Calculated properties

Measurements on BP (F-43m) find an electronic permittivity of 7.8 (300 K). We ran PBE+D3(BJ) on zinc-blende BP (space group F-43m) and found that its mean clamped-ion dielectric constant is 9.181.

We ran PBEsol on lacunar spinel V4AlS8 (space group F-43m) and found that its magnetic moment is 0.4 μB per atom.

We ran PBE+SOC on an isolated sheet of MoReS2Se2 (remark: doubtful) and found that its work function is 4.7 eV.

We ran WC on Cu3TeS3Cl (space group R3m) (under +1.5% shear between [1-100] and [11-20]) and found that its mh* (harmonic average over directions) is 0.827 mₑ.

In experiments on unstrained LiBr (rock salt, Fm-3m), the band gap is 7.6 eV (mostly low-temperature values). When B1 LiBr (under +1.8% shear between [001] and [110]) is calculated with r2SCAN, the computed direct gap Eg,dir is 5.816 eV.

When Ba3HfSn2O9 (space group P4/mmm) (-0.5% uniaxial strain along [110]) is calculated with PET-MAD-S 1.6 (machine-learned potential), the volume is 14 Å^3/atom.

When Ge3Sn3N8 (space group Pm) is calculated with PBE, the average electron effective mass is 0.15 mₑ.

When PbSn4Te5 (space group I4/mmm) is calculated with vdW-DF, the volume is 37 Å^3/atom.

When Ga2AlAs3 (space group P3m1) (under biaxial strain of -1.2% in the (0001) plane) is calculated with PBEsol, the out-of-plane strain normal to (0001) is 0.512 %.

When wurtzite ZnS (space group P63mc) (+2.4% biaxial strain in the (0001) plane) is calculated with MACE-MPA-0 (machine-learned potential), the E_strain is 10.04 meV/atom and the ⟨σ∥⟩ (tension positive) is 3.170 GPa.

When Mo2SeTe3 (space group P-6m2) (under biaxial strain of -3% in the (0001) plane) is calculated with HSE06@PBE, the computed band gap Eg is 0.6 eV.

We ran EAM (force field) on PdFe3 (space group Fm-3m) (remark: without LO-TO splitting) and found that its highest phonon wavenumber at q = 0 (without LO–TO splitting) is 252 cm-1.

When TaMoS2Te2 (space group P-6m2) (+0.8% uniaxial strain along [0001]) is calculated with SCAN, the D(E) averaged from about 0.2 eV below to about 0.2 eV above EF is 0.681 states/eV per atom.

When AlB2N3 (space group P6_3mc) (biaxially strained by +1% in the (0001) plane, cell otherwise fixed) is calculated with PET-MAD-S 1.6 (machine-learned potential), the E_strain is 3.333 meV/atom and the ⟨σ∥⟩ (tension positive) is 7.050 GPa.

We ran WC on Fe8Co7Ni (space group P4/mmm) (+1% biaxial strain in the (001) plane) and found that its D(E) averaged from about 0.4 eV below to about 0.4 eV above EF is 0.808 states/eV per atom, its spin polarization around the Fermi energy is -58.97 % and its largest atomic spin magnetic moment is 2.847 μ_B.

We ran PW91 on TaTiRu2 (space group P4/mmm) and found that its D(E) averaged from about 0.2 eV below to about 0.2 eV above EF is 0.836 states/eV per atom and its average Fermi velocity is 3.071 10⁵ m/s.